DFT results

4H-SiC (P63mc) with In on 2.08% of the C sites (1.0×10²¹ cm⁻³) (periodic array of neutral dopants, site beside 4 Si (hexagonal), at the undoped r2SCAN lattice, site symmetry 3m, no spin-orbit coupling) was studied in LAK on r²SCAN geometries (remark: not checked against measurements; another form is close in energy, and other methods may prefer it), where its calculated mean energy of the second-lowest minority-spin In p level in the gap (above the valence band edge) equals 1.88 eV, its calculated bottom of the second-lowest minority-spin In p level in the gap (above the valence band edge) equals 1.78 eV, its calculated top of the second-lowest minority-spin In p level in the gap (above the valence band edge) equals 1.95 eV, its filling of the second-lowest minority-spin In p level in the gap equals 50 % and its share on In of the second-lowest minority-spin In p level in the gap equals 32 %.